Computed values

| compound | space group | theory | result |
|---|---|---|---|
| FrGdTe$_{2}$ | R$\bar{3}$m, No. 166 | r²SCAN+rVV10 shifted to the HSE06 gap | refractive index extrapolated to infinite wavelength 2.51; high-frequency dielectric constant 6.30; n(589 nm) 2.87; long-wavelength Δn 0.092; birefringence value (Δn) at λ = 589 nm 0.230; photon energy at which the direct absorption coefficient reaches 1 μm⁻¹ 2.39 eV |
| FrTlF$_{3}$ | Fm$\bar{3}$m, No. 225 | r²SCAN shifted to the HSE06 gap | refractive index extrapolated to infinite wavelength 1.72; high-frequency dielectric constant 2.95; n(589 nm) 1.77; V$_{d}$ 19; photon energy at which the direct absorption coefficient reaches 1 μm⁻¹ 4.03 eV; calculated absorption onset energy minus bandgap 0.57 eV |
| BaSrYNbO$_{6}$ | F$\bar{4}$3m, No. 216 | r²SCAN shifted to the HSE06 gap | refractive index extrapolated to infinite wavelength 2.02; high-frequency dielectric constant 4.10; n(589 nm) 2.07; V$_{d}$ 31; photon energy at which the direct absorption coefficient reaches 1 μm⁻¹ 4.81 eV; calculated absorption onset energy minus bandgap 0.30 eV |
| CoSO$_{4}$ | I$\bar{4}$, No. 82 | r²SCAN+U shifted to the HSE06 gap | refractive index extrapolated to infinite wavelength 1.56; high-frequency dielectric constant 2.42; n(589 nm) 1.57; long-wavelength Δn 0.006; birefringence value (Δn) at λ = 589 nm 0.006; V$_{d}$ 55 |
| Rb$_{2}$Al$_{2}$V$_{2}$O$_{9}$ | P$\bar{1}$, No. 2 | r²SCAN shifted to the HSE06 gap | refractive index extrapolated to infinite wavelength 1.72; high-frequency dielectric constant 2.95; n(589 nm) 1.75; long-wavelength Δn 0.083; birefringence value (Δn) at λ = 589 nm 0.091; V$_{d}$ 33 |
| Sm3GaO6 | Cmc21 | r²SCAN shifted to the HSE06 gap | refractive index extrapolated to infinite wavelength 1.94; high-frequency dielectric constant 3.75; n(589 nm) 1.97; long-wavelength Δn 0.026; birefringence value (Δn) at λ = 589 nm 0.027; V$_{d}$ 44 |
| Ba$_{2}$SrTe$_{3}$ | Immm, No. 71 | r²SCAN shifted to the HSE06 gap + spin-orbit coupling | refractive index extrapolated to infinite wavelength 2.33; high-frequency dielectric constant 5.43; n(589 nm) 2.54; long-wavelength Δn 0.003; birefringence value (Δn) at λ = 589 nm 0.007; photon energy at which the direct absorption coefficient reaches 1 μm⁻¹ 2.55 eV |
| La$_{2}$Hf$_{2}$O$_{5}$S$_{2}$ | I4/mmm, No. 139 | r²SCAN shifted to the HSE06 gap | refractive index extrapolated to infinite wavelength 2.18; high-frequency dielectric constant 4.75; n(589 nm) 2.25; long-wavelength Δn 0.014; birefringence value (Δn) at λ = 589 nm 0.022; V$_{d}$ 24 |